HgPb3Se4 (P-43m)
functional: PET-OMAD-S (machine-learned potential)
volume: 36 Å³ per atom

Rh2CuAl2 (P3m1)
functional: DFT-PBEsol
bulk modulus: 162 GPa

Ba₂SeS₂ (C2/m, No. 12)
functional: DFT-r2SCAN
calculated band gap: 1.8 eV

InYSn₂ (P4/mmm, No. 123)
functional: DFT-HSE06
bulk modulus: 61 GPa

platinum (P6₃/mmc, No. 194)
functional: TM
density of states within about 0.2 eV of the Fermi level: 1.717 states/eV per atom
mean Fermi velocity: 3.411 10⁵ m/s

AlO (I4/mmm)
functional: evGW0@r2SCAN
calculated band gap: 4.5 eV

Sc2In2AlN5 (R3m)
functional: DFT-PBEsol
remark: doubtful
mean lattice thermal conductivity at 300 K: 7.068 W/(m K)
lattice thermal conductivity along the c axis at 300 K: 5.164 W/(m K)
mean lattice thermal conductivity at 300 K with a single isotope of each element: 7.075 W/(m K)

CdNi₂Ga (P4/mmm, No. 123), same cell size and shape as MgNi₂Ga
functional: DFT-r2SCAN
resistivity at 300 K: 9 μΩ cm

TiMoInC (P63mc)
functional: TM
volume: 14 Å³ per atom

Ga₂Se₂Te (I4₁md, No. 109), ε_biax = +4.5% in the (100) plane, all other strains zero
functional: DFT-r2SCAN
energy relative to the unstrained cell: 21.69 meV/atom
mean in-plane stress, positive in tension: 2.431 GPa

GaBP₂ (R3m, No. 160)
functional: r2SCAN+D4
calculated smallest direct gap: 1.561 eV

AlPS₂TeSe (P1, No. 1), (1+1) SL
functional: PET-OMAD-S (machine-learned potential)
elastic Debye temperature: 204.4 K

β-cristobalite SiO2 (I-42d)
functional: DFT (LDA)
energy relative to the P41212 structure: -0.33 meV/atom

Zr3TaSi4Te4 (I4mm)
functional: r2SCAN+D3(BJ)
volume: 22 Å³ per atom

Rh3P3I5Cl (P31m)
functional: rVV10
remark: without LO-TO splitting
highest zone-center phonon frequency: 404 cm⁻¹

Co₆ZnGaPb₄ (P6/mmm, No. 191)
functional: DFT-HSE06
remark: doubtful: the cell isn't fully relaxed
density of states within about 0.4 eV of the Fermi level: 0.381 states/eV per atom
spin polarisation near the Fermi level: -13.75 %
largest spin moment on one atom: 1.994 μB

LiFeHf₂O₆ (R3, No. 146)
functional: DFT-PBEsol
bulk modulus: 139 GPa

tin arsenide (C2/m, No. 12)
functional: r2SCAN+D3(BJ)
highest zone-centre vibration of the computed cell: 233.5 cm⁻¹

KBiF₄ (P4/mmm, No. 123)
functional: SevenNet-l3i5 (machine-learned potential)
lowest optical phonon at the zone centre (negative if imaginary): 15.87 cm⁻¹

La₆MoO₁₂ (R3̄, No. 148)
functional: MS-B86bl
volume: 16 Å³ per atom

Mn2BiSe (C2/m)
functional: DFT-r2SCAN
net magnetic moment: 2.2 μB per atom

ordered Mo₀.₅W₀.₅S₃ (C2/m, No. 12)
functional: SCAN+rVV10
volume: 19 Å³ per atom

SnSi3 (P3m1)
functional: r2SCAN+rVV10
calculated band gap: 0.0 eV

LuScIn₂N₄ (P2/m, No. 10)
functional: PET-OMAD-S (machine-learned potential)
lowest optical phonon at the zone centre (negative if imaginary): 117.1 cm⁻¹
mean lattice thermal conductivity at 300 K: 7.008 W/(m K)
mean lattice thermal conductivity at 300 K with a single isotope of each element: 7.012 W/(m K)

Sc6LiCd2Ga3 (Immm)
functional: PET-OMAD-S (machine-learned potential)
formation energy: -0.4 eV per atom

Ti₄MoCo₃ (P4/mmm, No. 123)
functional: PET-OMat-S (machine-learned potential)
shear modulus (Hill average): 52.44 GPa
Young's modulus (Hill average): 141.9 GPa
elastic constant C11: 235.4 GPa
elastic constant C12: 154.0 GPa
elastic constant C13: 107.4 GPa
elastic constant C33: 243.7 GPa

pentalithium aluminate (P2/m, No. 10)
functional: MS-PBEl
formation energy: -2.1 eV per atom

copper germanide (I4/mmm, No. 139)
functional: SCAN+rVV10
density of states within about 0.2 eV of the Fermi level: 0.240 states/eV per atom
mean Fermi velocity: 9.053 10⁵ m/s
energy relative to the Pm-3m structure: -0.36 meV/atom

Y₂Au₃Si (R3̄m, No. 166)
functional: DFT-r2SCAN
resistivity times mean free path, ρλ (along c): 11.40 10⁻¹⁶ Ω m²

ordered Cd₀.₂₅Zn₀.₇₅Te (R3m, No. 160), +3% [112̄0] uniaxial strain
functional: PBE0
calculated band gap: 2.5 eV

In2Ga2AsP3 (R3m), at 1 GPa
functional: LAK
calculated band gap: 0.7 eV

Au₅Cu₄ (I4/mmm, No. 139)
functional: EAM (force field)
remark: doubtful: it relaxed to a cell whose proportions differ from the given one's by over 8%
bulk modulus: 142 GPa